r2SCAN run on YbPtIn (P-62m) finished: unscreened Drude plasma frequency ħω_p = 2.89 eV, smallest principal Drude plasma energy ħω_p = 2.57 eV, energy of the lowest-lying plasmon = 7.80 eV, −Re(ε)/Im(ε) at a wavelength of 633 nm = 0.51, total solar absorptance of an opaque surface = 38 %, visible light transmittance of a 10 nm film = 35 %